First-principles data

Measurements on Rb2Te (phase not stated) find a band gap of 3.3 eV. When antifluorite rubidium telluride (Fm-3m, #225) is calculated with DFT-r2SCAN, the r²SCAN bandgap excluding SOC is 2.34 eV.

We ran DFT-r2SCAN on YCu2Zn5 (Immm, #71) and found that its yttrium 4d density of states at the Fermi energy per eV per yttrium atom is 0.95, its copper 3d density of states at the Fermi energy per eV per copper atom is 0.085 and its zinc 3d density of states at the Fermi energy per eV per zinc atom is 0.008.

When Ca2(Se2O5)(SeO3) (P-1, #2) is calculated with GW (G0W0 from r²SCAN), the theoretical minimum vertical gap between the valence and conduction bands is 6.20 eV, the QP renormalization factor Z_VBM is 0.78, the quasi-particle pole strength at the conduction band bottom is 0.82, the theoretical energy gap including spin-orbit interaction is 6.15 eV and the theoretical minimum direct band gap with spin-orbit coupling is 6.20 eV.

We ran r²SCAN+rVV10 on CsInCl2F2 (P4/mmm, #123) and found that its electron eff. mass (ab plane) is 0.52 m_e and its me* along c is 0.32 m_e.

When YZrTe4 (P2/m, #10) is calculated with r²SCAN+rVV10, the mean atomic volume is 32.7 Å^3/atom.

When V7Mo2 (C2/m, #12) is calculated with DFT-r2SCAN, the mean atomic volume is 13.8 Å^3/atom.

When Ba2CaTe3 (Fddd, #70) is calculated with r²SCAN+rVV10, the mean Bader charge on barium atoms is 1.40 e, the mean Bader charge on calcium atoms is 1.50 e and the mean Bader charge on tellurium atoms is -1.43 e.

When TiNi5Ga2 (I4/mmm, #139) is calculated with DFT-r2SCAN, the modulus of rigidity (G) is 86.7 GPa, the Young's modulus is 226 GPa, the Poisson's ratio is 0.31, the crystallographic density Dx is 8.55 g/cm3, the bulk modulus (K) is 194 GPa and the universal anisotropy factor AU is 0.95.

We ran r²SCAN+U+rVV10 on RaFe2I8 (P-1) and found that its Curie–Weiss temperature is -96 K.

We ran DFT-r2SCAN on PtB (platinum monoboride) (P-1, #2) and found that its color coordinate L* is 73, its CIELAB a* is 1, its color parameter b* is 1 and its C* is 2.

When CaFeZrNbO7 (C2/c, #15) is calculated with r²SCAN+U, the ΔHf is -3.07 eV atom⁻¹.

In experiments on La2O3 (C-form, Ia-3), the optical gap is 5.6 eV (film, onset of strong absorption, UV absorption edge). In experiments on La2O3 (hexagonal, P-3m1), the band gap is 5.8 eV. When La2O3 (lanthana) (R-3, #148) is calculated with DFT-HSE06, the theoretical minimum vertical gap between the valence and conduction bands is 5.20 eV and the theoretical energy gap including spin-orbit interaction is 4.94 eV.